DFT-PBE gives the (11-20) facet of trigonal Al₃PAs₂ (space group P3m1, #156) (slab thickness = 4.0 Å) an electron affinity of 3.72 eV.
DFT-PBEsol gives triclinic Zr₂HfSi₃N₈ (space group P1, #1) a ρ_calc of 5.700 g/cm^3, a mean nearest-neighbor separation of 1.807 angstrom, a lattice parameter a of 5.726 angstrom, a cell length b of 5.751 angstrom, a cell length c of 5.755 angstrom and an average distance from Zr to its 4 nearest neighbors of 2.100 angstrom.
DFT-PBE gives the (001) facet of monoclinic IrRu₂ (space group C2/m, #12) (slab thickness = 18.7 Å) a surface energy σ of 3.14 J/m2.
DFT-PBE predicts that the (100) surface of MgZnO2 (space group Ama2) (14.8 Å film) has a mean nearest-neighbor separation of 1.948 angstrom, a slab thickness between the outermost nuclei of 13.22 angstrom and a smallest interatomic separation of 1.899 angstrom.
DFT-PBEsol gives the (001) facet of monoclinic CoIrGeSi (space group P2₁, #4) (slab thickness = 9.4 Å) a mean nearest-neighbor separation of 2.341 angstrom, a slab thickness between the outermost nuclei of 8.806 angstrom and a smallest interatomic separation of 2.239 angstrom.
DFT-PBEsol predicts that monoclinic CoFe₂Mn₂ (space group C2/m, #12) has a lattice parameter a of 11.57 angstrom, a cell length b of 3.891 angstrom, a cell length c of 2.399 angstrom, a ρ_calc of 8.688 g/cm^3, a mean nearest-neighbor separation of 2.388 angstrom and a lattice angle β of the conventional cell of 97.06 degrees.
PBE0 gives tetragonal In₂CaO₄ (space group I4₁/amd, #141) a theoretical largest gap near EF of 4.325 eV and a theoretical energy separation between the highest filled and lowest empty states of 4.325 eV. In experiments on In2CaO4 (Pnma), the band gap is 3.2 eV (powder, approximate, RuO2-loaded photocatalyst).
MACE-MPA-0 (machine-learned potential) gives the (110) facet of orthorhombic CuAl₂ (space group Immm, #71) (slab thickness = 9.0 Å) a surface energy σ of 0.60 J/m2.
DFT-PBEsol gives the (010) surface of Cu3Al (space group P21/m) (6.7 Å film) a surface energy σ of 1.72 J/m2.
DFT-PBE gives the (001) facet of cubic CoSe₂ (slab thickness = 11.7 Å) (remark: doubtful) a magnetic moment of 0.01 μB/atom.
HSE06@PBE predicts that neutral Si_Sn (site 2 of 3) in monoclinic Sn₃GeSi₂N₈ (space group Pm, #6) (28-atom host supercell) has a theoretical largest gap near EF of 2.746 eV and a theoretical energy separation between the highest filled and lowest empty states of 2.746 eV.
DFT (LDA) gives a two-dimensional (2D) nanosheet of rhombohedral C (space group R-3m, #166) (1L nanosheet) a cleaving energy of 0.12 J/m2.
DFT-PBE gives neutral Ti_Se (site 7 of 7) in monoclinic Pt₃TiSSe₇ (space group Pm, #6) (24-atom supercell, referenced to the pure elements) (remark: doubtful: it includes the strain energy of another functional's geometry) an E_form of 0.69 eV.
HSE06@PBE gives the (110) facet of AlSb (slab thickness = 19.6 Å) a theoretical minimum direct band gap of 1.825 eV. In experiments on bulk AlSb (sphalerite, F-43m), the smallest direct gap is 2.38 eV.
DFT-r2SCAN gives tetragonal NiTiSi₄ (space group P4/mmm, #123) a lattice parameter a of 3.557 angstrom, a cell length c of 6.901 angstrom, a ρ_calc of 4.163 g/cm^3, a mean nearest-neighbor separation of 2.386 angstrom and a smallest interatomic separation of 2.338 angstrom.
WC predicts that D022 Al₃Zr (space group I4/mmm, #139) has a DOS within ~0.4 eV of EF of 0.362 states/eV per atom.
PBE+D3 gives neutral Vac_Sn in a sheet of SnSb₂Te₄ (28-atom supercell, referenced to the pure elements) (remark: doubtful: it includes the strain energy of another functional's geometry) an E_form of 1.46 eV.
DFT-PBEsol gives a two-dimensional (2D) nanosheet of BiSnSbTe₄ a theoretical largest gap near EF of 0.740 eV and a theoretical energy separation between the highest filled and lowest empty states of 0.740 eV.
PET-OMAD-S (machine-learned potential) predicts that LiScTe4 (space group P21/c) has a V/N of 27.9 Å^3/atom.
DFT (LDA) predicts that a two-dimensional (2D) nanosheet of rhombohedral TaAsCl (space group R3m, #160) (3 ML) has a cleaving energy of 0.23 J/m2.
DFT-PBE predicts that the (100) surface of Cd4ZnTe5 (space group Imm2) (9.2 Å film) has an electron affinity of 3.85 eV.
PBE+D3(BJ) predicts that a two-dimensional (2D) nanosheet of monoclinic NbGaS₂Se₂ (space group Pm, #6) (1L nanosheet) has a mean nearest-neighbor separation of 2.436 angstrom, a distance between the outermost atomic planes of 3.150 angstrom, a lattice parameter a of 3.415 angstrom and a cell length b of 6.454 angstrom.
MACE-MPA-0 (machine-learned potential) gives Al3InGaP3As2 (space group Pm) a formation energy of -0.45 eV per atom.
rVV10 gives a slab model of the (10-10) surface of InSb (approximately 12 Å thick) an electron affinity of 4.12 eV.